- the reaction RuF* → Ru* + F* on Ru(0001) precovered with 5.9 I per nm², 1.02 nm² cell: optB88-vdW//rev-vdW-DF2 (remark: the same calculation in rev-vdW-DF2 missed its lab check on clean surfaces' barriers; the barrier may be too high, as the path starts above the reactants' lowest state) forward barrier Ea,fwd, referenced to the adsorbed reactant 0.52 eV, reverse activation energy relative to the separately adsorbed products 0.53 eV, transition-state destabilisation relative to the clean surface, both energies referenced to the gas (positive = less stable) 0.22 eV
- the reaction PF2O* → PF2* + O* on Mo(110): optB88-vdW//rev-vdW-DF2 (remark: the same calculation in rev-vdW-DF2 missed its lab check) forward barrier Ea,fwd, referenced to the adsorbed reactant 0.55 eV